Simulation summary

* a-InGaZnO4 obtained at a quenching rate of 3 K ps⁻¹, O atom (bonded to 1 In and 2 Ga; to 2 In and 2 Ga without the defect; 3.25 Å from the defect) at an O vacancy (charge +2; the missing O was bonded to 1 In, 1 Ga and 2 Zn; nearest metals Zn at 1.8 Å, Zn at 1.8 Å, Ga at 2.7 Å, In at 3.0 Å and Zn at 3.0 Å): HSE06 on r2SCAN geometries (remark: such values missed their lab check; a learned potential made the glass; includes a lasting rearrangement of the glass) ¹⁷O QCC (C_Q) -4.69 MHz